Relaxed structures from a DFT study of the gas-phase abstraction W(CH3)6 + Cl → W(CH2)(CH3)5 + HCl

They can include metastable forms and fragments. Learned potentials proposed many of the starting structures.

The reactants' complex (6 C, 1 Cl, 18 H and 1 W atoms, doublet), relaxed in ωB97X-D3(BJ):
26
pbc="F F F"
W 0.195 -0.095 0.119
C 0.102 -2.134 -0.415
H -0.351 -2.4 -1.378
H 1.159 -2.458 -0.413
H -0.416 -2.674 0.399
C -0.964 0.833 1.7
H -1.844 1.415 1.401
H -0.315 1.471 2.32
H -1.302 -0.011 2.33
C 1.402 -0.407 1.841
H 1.893 0.537 2.131
H 2.191 -1.116 1.533
H 0.884 -0.818 2.718
C 1.907 0.387 -1.034
H 2.358 1.378 -0.894
H 2.654 -0.386 -0.778
H 1.633 0.257 -2.095
C -1.897 -0.344 -0.479
H -2.622 0.479 -0.444
H -1.573 -0.416 -1.657
H -2.379 -1.301 -0.229
C -0.314 1.824 -0.748
H -0.088 1.851 -1.824
H 0.375 2.517 -0.231
H -1.34 2.177 -0.591
Cl -1.349 -0.564 -3.281
